Calculated properties

compound; system; method; remark; Ni-C distance in the transition state (breaking bond) [Å]; magnitude of the transition state's imaginary frequency (rigid slab) [cm-1]; net Bader charge on the adsorbate in the transition state [e]; zero-point correction to the forward barrier [eV]
reaction NiCp(NO)* → Ni(NO)* + (Cp)* on Ni-terminated δ-Ni2Si(100) (axes b < a < c) precovered with 7.6 H per nm²; 1.05 nm² surface supercell; rev-vdW-DF2; "the barrier may be too high, as the path starts above the reactants' lowest state; the layer rearranges into a higher form than its reference, and a lower one may exist"; 2.61; 59; -1.23; -0.07